Calculated properties

Compound	Symmetry	Case	Functional	Remark	Result	measured
MnMoNb6	Fmmm, no. 69	-	DFT-r2SCAN	-	density of states within about 0.4 eV of the Fermi energy 0.854 states/eV per atom	-
PdNiY2Ge	Imm2, no. 44	-	DFT-PBEsol	-	heat of formation -0.8 eV per atom	-
Ir2MgO6	Cmmm, no. 65	-	N12	-	average volume per atom 11 A^3/atom	-
Nb4Ti4Ru4Al3Ga	P-43m	-	PET-OMat-S (machine-learned potential)	without LO-TO splitting	highest Γ-point phonon frequency 327 cm⁻¹	-
AgMgP	P4/nmm, no. 129	-	HSE12	-	calculated band gap E_g 0.4 eV	-
ordered MoS0.5Se1.5	P3m1, no. 156	-	r²SCAN+D3(BJ)	without LO-TO splitting	highest Γ-point phonon frequency 439 cm⁻¹	-
Pt3Rh	Pmmn, no. 59	-	DFT (LDA)	-	density of states within about 0.2 eV of the Fermi energy 2.000 states/eV per atom	-
Cu7Rh	Fm-3m, no. 225	-	DFT-HSE06	-	calculated band gap E_g 0.0 eV	-
TaSn3Se8	P-3m1	-	r²SCAN+rVV10	-	density of states within about 0.4 eV of the Fermi energy 0.209 states/eV per atom	-
AlBSb2	R3m	+0.75% biaxial strain in the (10-10) plane	DFT-PBEsol	-	density of states within about 0.2 eV of the Fermi energy 0.061 states/eV per atom; strain energy per atom 1.232 meV atom⁻¹; half-trace of the in-plane stress tensor (compression negative) 1.121 GPa	-
Cu5Ni2Co	C2/m, no. 12	-	MACE-MPA-0 (machine-learned potential)	-	average volume per atom 12 A^3/atom	-
CdCoSc3	P63/mmc, no. 194	-	MACE-MPA-0 (machine-learned potential)	without LO-TO splitting	highest Γ-point phonon frequency 258 cm⁻¹	-
Pd4SrO8	R-3m, no. 166	biaxially strained by -3% in the (0001) plane	DFT-PBEsol	doubtful: the average over energy may be far from the value at the Fermi level itself, and can even change the other way	density of states within about 0.4 eV of the Fermi energy 0.836 states/eV per atom	-
CoRuZrGe	F-43m, no. 216	-	RPA@PBEsol	doubtful: it includes the strain energy of another functional's geometry	heat of formation -0.4 eV per atom	-
ordered FeCoPd2As1.5P0.5	Fmm2, no. 42	[010]–[001] shear strain: +3.6%	PET-OMat-S (machine-learned potential)	-	strain energy per atom 1.088 meV atom⁻¹; shearing stress 0.765 GPa	-
CaMn2O3	Cmmm	on the lattice of CaCu2O3	r²SCAN+rVV10	-	net magnetic moment μ 1.2 Bohr magnetons per atom	-
TaSi3C4	Amm2, no. 38	at 6 GPa	DFT-HSE06	-	calculated band gap E_g 0.0 eV	-
tetrataenite (NiFe)	-	uniaxial [001] strain of +1.2%	DFT-PBEsol	-	mean strain normal to the load axis -0.432 %	-
ZnSiP2	Pna21, no. 33	uniaxial [100] strain of +0.75%	DFT-HSE06	-	calculated direct gap E_g,dir 2.377 eV; median energy of optical excitations 5.510 eV; strain energy per atom 0.604 meV atom⁻¹; tension-positive uniaxial stress 1.157 GPa	unstrained ZnSiP2 (chalcopyrite, I-42d): smallest direct gap = 2.98 eV (A transition, pseudodirect material)
TeSe	P1, no. 1	uniaxial [100] strain of -0.5%	HSE06+D3	-	calculated band gap E_g 1.4 eV	unstrained Se0.5Te0.5 (alloy, P3121): optical gap = 0.75 eV (approximate, nominal composition, optical absorption)
Si2H2Cl4	P21/c	at 3 GPa	HSE06+BSE	-	lowest direct exciton binding energy 1.419 eV; energy of the lowest optically active exciton 4.375 eV; n(589 nm) with excitonic effects 1.931	-
Li9NS3	Pm-3m	-	DFT-PBEsol	-	calculated direct gap E_g,dir 2.357 eV	-
scheelite WSrO4	I41/a, no. 88	biaxially strained by -2.4% in the (110) plane	DFT-HSE06	-	unit-cell parameter c 11.71 Å; mass per unit volume 6.424 g cm⁻³; nearest-neighbor distance averaged over all atoms 1.909 Å; shortest bond length from Sr to its first coordination sphere 2.542 Å; longest Sr bond length in the first coordination shell 2.676 Å; lattice strain perpendicular to the (110) planes 2.135 %	unstrained WSrO4 (scheelite, I41/a): a = 5.417, c = 11.956 Å (powder, XRD Rietveld refinement), density = 6.35 g/cm³ (calculated from X-ray cell)
MgNaSb	P4/nmm, no. 129	-	HSE06@PBE	-	calculated direct gap E_g,dir 1.747 eV	-